DFT results

r2SCAN+rVV10 predicts that a short-circuited capacitor of tetragonal P4mm PbTiO₃(001) with Ni-terminated NiAl(001) electrodes (17 cation planes thick, ending in PbO, CsCl-type NiAl strained to fit the film, abrupt single-domain model, planes counted from the interface that the polarization points away from) (remark: not checked against measurements) has a layer-resolved density of states at E_F for cation layer 13 of 4.7e-05 per eV per cation, a layer-resolved density of states at E_F for cation layer 14 of 0.00091 per eV per cation, a layer-resolved density of states at E_F for cation layer 15 of 0.0034 per eV per cation, a layer-resolved density of states at E_F for cation layer 16 of 0.016 per eV per cation and a layer-resolved density of states at E_F for cation layer 17 of 0.12 per eV per cation.
r2SCAN+rVV10 predicts that a free-standing (011) slab of polar orthorhombic (Pca21) Hf₀.₅Zr₀.₅O₂ with 8 cation layers (polar axis c, Hf and Zr in alternate planes, with 3 H2O taken up on each face and 1 × (H⁺ taken off on the positive face and H⁺ added on the negative face) per 37 Å² cell) (remark: not checked against measurements) has a cation Bader charge averaged over cation layer 7 (layer 1 at the positive polar face) of 2.68 e and a cation Bader charge averaged over cation layer 8 (layer 1 at the positive polar face) of 2.66 e.
rev-vdW-DF2 predicts that the reaction AlH2(acac)* → AlH2* + acac* on Al-terminated θ-CuAl2(001) (acac: acetylacetonate) (remark: this method puts whole depositions too far uphill; the surface itself rearranges) has a reaction energy with each species adsorbed separately of 0.22 eV.
HISS predicts that Be on Si's site in alpha-quartz SiO2 [P3221] (net spin 0 μB at charge 0 and 1 μB at charge -1) (remark: the spin is unsure; a lower electronic state was found; such values missed their lab check) has an E_em for electron capture at q = 0 (vertical, if radiative) of 0.67 eV and a vertical photoionisation energy for hole release from charge state 0 of 8.30 eV.
detailed balance with unit sticking on r2SCAN+rVV10//rev-vdW-DF2 gives Al(C₂H₅)F₂ on the Al-terminated (100) surface of RuAl (remark: the same calculation in rev-vdW-DF2 missed its lab check on binding energies) a log10 of the desorption rate constant in s⁻¹ at 200 °C of -10.9, a log10 of the desorption rate constant in s⁻¹ at 300 °C of -5.8 and a log10 of the desorption rate constant in s⁻¹ at 400 °C of -2.3.
LAK + Landauer transport gives the fcc Cu bicrystal boundary of Σ3 asymmetric tilt type, (111̄)∥(1̄1̄5), tilt axis [11̄0] (remark: the same calculation in r2SCAN missed its lab check; a lower structure may exist) a RA of 0.122 fΩ m², an average reflection probability R for electrons incident from the (111̄) grain of 11.6 %, an average reflection probability R for electrons incident from the (1̄1̄5) grain of 12.5 % and a G/A (Landauer) of 0.9865 ×10¹⁵ S/m².
r2SCAN on r2SCAN+rVV10 geometries gives a surface Ge atom (bonded to 3 Si, and to Mo of the adsorbate; level with the adsorbate-free surface's top heavy atom) beside reacted MoO2Cl2 (split into Cl2HMoO (with H from the slab, on Ge) and O (on Si)) on H-terminated Si₀.₅Ge₀.₅(100)-(2×1) (one H per dimer atom) (coverage 0.82 per nm²) (remark: one random arrangement of the alloy; other products may be lower) a ground-state Bader charge of Ge of -0.19 e and a final-state Bader charge of Ge, including the core-hole charge of -0.82 e.
DFT (LDA) gives lutetium-doped Hf₀.₅Zr₀.₅O₂ in the polar Pca2_1 phase, Lu on 6.25% of cation sites with compensating V_O on 1.56% of O sites ((111) film at -2% biaxial strain, one quasi-random Hf15Zr15Lu2O63 cell, single domain, axis 1 the long one and 3 along the polarization as counted from fluorite) (remark: not checked against measurements) a clamped-film piezoelectric coefficient d33,f along the film normal of -2.66 pm/V.
r2SCAN-D4//ωB97X-D3(BJ) gives the gas-phase dissociation ZnH(OtBu) → ZnH + OtBu (remark: not checked against measurements) a bond dissociation energy (BDE) at 0 K of 3.65 eV.
DFT-r2SCAN gives the (Si_Hf–F_O) defect complex in monoclinic HfO₂ (charge -1, on the O site with 4 Hf at 2.14 to 2.25 Å) an average Bader charge of 2 Hf atoms 3.9 Å from the defect center of 2.65 e, a net atomic charge from Bader analysis for one Hf atom 4.1 Å from the center of the defect of 2.63 e, a net atomic charge from Bader analysis for one O atom 5.2 Å from the center of the defect of -1.29 e and a net atomic charge from Bader analysis for one O atom 5.4 Å from the center of the defect of -1.30 e.
ωB97M-V//PBE0-D3(BJ) gives the gas-phase reaction WOBr4 + SiH4 → W(O)HBr3 + SiH3Br (remark: not checked against measurements) a ΔH‡ (298 K), one step, relative to separated reactants of 70.8 kJ/mol, a Gibbs free energy of activation at 298 K and 1 bar (one step, relative to separated reactants) of 113 kJ/mol, a Gibbs free energy of activation at 500 K and 1 bar (one step, relative to separated reactants) of 144 kJ/mol and a Gibbs free energy of activation at 700 K and 1 bar (one step, relative to separated reactants) of 174 kJ/mol.
rev-vdW-DF2//PBE0-D3(BJ) gives the gas-phase reaction Al(C2H5)2I → Al(C2H5)2 + I (remark: not checked against measurements) a molar reaction enthalpy at 298 K of 345.1 kJ/mol.